1. Ba5Ir2 [C2/c]: r²SCAN field gradient Vzz (Ir) -10.0 ×10²¹ V/m², field gradient's asymmetry (Ir) 0.46, quadrupole coupling size (Ir) 198 MHz, highest NQR line (Ir) 103 MHz
2. Ta7Ir6 [R-3m]: r²SCAN field gradient Vzz (Ir) -18.3 ×10²¹ V/m², field gradient's asymmetry (Ir) 0.20, quadrupole coupling size (Ir) 361 MHz, highest NQR line (Ir) 182 MHz